Calculated properties

Calculations on neutral Ga_{Al} in tetragonal Sc2GaAlN4 (I-4, #82) (32 atoms per supercell) with DFT-PBEsol yield an average displacement of first-nearest-neighbor atoms away from the defect site of 0.051 Å and a largest atomic shift in the host crystal of 0.052 Å.
Calculations on Ga2Al3B3N8 (Pm) with DFT-PBEsol yield a directionally averaged hole effective mass (harmonic mean) of 0.772 m₀.
With DFT-PBE, we obtain for neutral V_{O} (next to 3 La, 3 Lu and 6 O) in trigonal La2Y2Lu2O9 (P3m1, #156) (45 atoms per supercell) an average displacement of first-nearest-neighbor atoms away from the defect site of 0.023 Å and a largest atomic shift in the host crystal of 0.076 Å.
With DFT-PBE, we obtain for hexagonal CaAgP (10-10) (P-62m, #189) (film thickness 6.1 Å) a specific surface energy of 0.98 J/m^2.